Q: What does r²SCAN give for a two-dimensional crystal of Sb4Se3Te3 (Pm, monoclinic) (2 layers) (remark: doubtful)?
A: The electron affinity is 4.8 eV.

Task: estimate the HSEsol result for CuPt-ordered Ga2PAs (11-20) (5.9 Å film).
Answer: electron affinity 4.8 eV

Task: estimate the LDA result for Sc4AlInN6 (010) (C2/m, monoclinic) (14.0 Å film).
Answer: electron affinity 3.2 eV

Task: estimate the PBEsol result for a (11-20) film of SrCd2Sb2 (about 9 Å thick, with P for the outermost Sb).
Answer: electron affinity 3.2 eV

Task: estimate the r²SCAN result for a two-dimensional crystal of SnHfO3.
Answer: electron affinity 1.9 eV

Task: estimate the r²SCAN result for YScIn2N4 (010) (Cm, monoclinic) (6.6 Å film).
Answer: electron affinity 3.6 eV

Task: estimate the rSCAN result for a sheet of GeAsSe.
Answer: electron affinity 3.9 eV

Task: estimate the revTPSS result for a film, in (010) orientation, of HfZrO4 (about 7 Å thick ({100} on the underlying tetragonal axes)).
Answer: electron affinity 2.1 eV

Q: What does PBE give for Si2P2S (010) (Cmc2_1, orthorhombic) (12.5 Å film)?
A: The electron affinity is 4.2 eV.

Q: What does revPBE give for Hg2PBr (11-20) (R3m, rhombohedral) (8.6 Å film)?
A: The electron affinity is 3.4 eV.

Q: What does HSE06 give for 4H-Ge (0001) (13.3 Å film, hydrogen-capped)?
A: The electron affinity is 3.9 eV.

Q: What does LAK give for a two-dimensional crystal of In2Sb6Se6Te5S?
A: The electron affinity is 4.6 eV.